DFT results

At the r²SCAN level, intermetallic Pd4Au3 (Immm) shows a bulk modulus K of 172 GPa.
According to r²SCAN+U, rubidium uranium plutonium oxide (RbUPuO6) (C2/m) has a magnitude of ms(Pu) with SOC of 2.57 μ_B and a total spin magnetic moment with spin-orbit coupling of 2.84 μB per formula unit.
According to r²SCAN+rVV10 shifted to the HSE06 gap, francium uranium selenide (Fr2USe4) (I4/mmm) has a zero-frequency electronic refractive index of 2.95, an ε_inf of 8.71, a refractive index at 589 nm of 2.10, a birefringence Δn at long wavelengths of 0.549, a birefringence Δn at 589 nm of 0.622 and a direct-transition absorption onset at α = 1 × 10⁴ cm⁻¹ of 0.95 eV.
At the r²SCAN level, intermetallic Sc3Ni8Ga4 (Fm-3m) shows a distance between the nearest nickel and gallium atoms of 2.39 Å, a distance between the nearest scandium and nickel atoms of 2.67 Å and a distance between the nearest scandium and gallium atoms of 2.68 Å.